Computed values

Task: estimate the HSE06 result for AlMn₄W [F4̄3m].
Answer: DOS near EF (about ±0.2 eV) 0.425 states/eV per atom and spin polarisation of the electronic states near the Fermi level -58.83 %

Task: estimate the PBEsol result for Co₄Nb₃Ge₄ [Immm] (fixed Hf₃Co₄Ge₄ cell).
Answer: DOS near EF (about ±0.4 eV) 0.759 states/eV per atom, Voigt–Reuss–Hill shear modulus 81.11 GPa, E_VRH 209.4 GPa, isotropic Poisson ratio (VRH) 0.291, longitudinal wave velocity of the polycrystalline aggregate 5.685 km s⁻¹ and polycrystalline transverse sound velocity 3.088 km s⁻¹

Q: What does MACE-MPA-0 (machine-learned potential) give for GaPdNiSrSi [Pma2]?
A: The volume per atom is 18.4 Å^3/atom.

Q: What does r2SCAN give for Sn₈Ge₇Si [P3m1] (ε_biax = +0.5% in the (112̄0) plane)?
A: The relative change in the (112̄0) interplanar spacing is -0.313 %.

Q: What does N12 give for Pb₇Sn₂Si [Cm] (remark: doubtful: it includes the strain energy of another functional's geometry)?
A: The formation energy per atom is 0.39 eV atom⁻¹.

Task: estimate the SCAN+rVV10 result for CaSe₂ [Pnnm].
Answer: calculated bandgap 1.83 eV

Task: estimate the PBEsol result for InFe₂O [I4₁/amd] (remark: not the ground state).
Answer: ρ_calc 6.593 g/cm3, average nearest-neighbour interatomic distance 2.112 Å, cell parameter a 4.649 Å, unit-cell edge length c 11.31 Å and average of the 20 shortest interatomic distances from the In site 3.304 Å

Task: estimate the r2SCAN result for MnP-type PdSi [Pnma] (at 1.5 GPa).
Answer: DOS near EF (about ±0.2 eV) 0.232 states/eV per atom